Calculated properties

PBEsol+D3(BJ) predicts that CuPt-type In$_{0.5}$Ga$_{0.5}$P(11$\bar{2}$0) surface (8.0 Å film) has an ionisation energy of 5.3 eV.